DFT results

Compound  Space group  Functional  C_abs/V of a small sphere in water (400–700 nm) [μm²/μm³]  C_abs/V of a small sphere in water (700–1350 nm) [μm²/μm³]
Ru2NiSi  No. 123  r2SCAN  12  4.3
Ti2VFe  No. 123  r2SCAN  10  2.9
Sc5PdIn4  No. 123  r2SCAN  17  7.3
Ba2ScPd4Sb3  No. 115  r2SCAN  21  7.9
HfTaRu2  No. 123  r2SCAN  8.3  6.9
ScRhIn  Cmcm  r2SCAN  16  5.5
CuAg2Zn  No. 44  r2SCAN  35  0.89
Cs2PbAs2S6  No. 164  r2SCAN+rVV10  7.6  4.0
CuRhO3  No. 65  r2SCAN+U  15  9.0
BaSrAu2As2  P-3m1  r2SCAN+rVV10  12  3.1
V3Co5  No. 65  r2SCAN  6.9  2.7
LaZnIn2  No. 63  r2SCAN  12  3.9
Nb12RuAl3  No. 47  r2SCAN  11  3.2
Pd15Cu4Au  No. 123  r2SCAN  17  3.5
ScPd2Au2  C2/m  r2SCAN  13  6.9
Ta2NbIn  No. 123  r2SCAN  11  3.9